| Crystal | Space group | System | Method | Remark | Result |
|---|---|---|---|---|---|
| Nb5Pd2 | I4/mmm | (100) surface, 8.2 Å film | HSE06 | doubtful: it includes the strain energy of another functional's geometry | surface energy 2.45 J/m² |
| Zr2W2C3 | R-3m | - | r2SCAN | - | lattice constant a 3.162 Å; lattice constant c 30.72 Å |